formula & space group & system & method & remark & result \\
\hline
hexagonal Ag$_2$Au$_3$In$_3$ & P6$_3$/mcm & (10-11) slab, d$_{slab}$ = 11.0 Å & DFT-PBEsol & - & surface energy γ 0.90 J/m^2 \\
LaAuAgGe2 & I-4m2 & (100) surface, 4.4 Å film & HISS & doubtful: it includes the strain energy of another functional's geometry & surface energy γ 1.11 J/m^2 \\
Sc3Pt2Al & Immm & (100) surface, 7.1 Å film & DFT-HSE06 & - & work function φ 3.46 eV \\
orthorhombic Cu$_3$NiRu$_2$W$_2$ & Fmmm & - & HSEsol & - & theoretical band gap 0.00 eV \\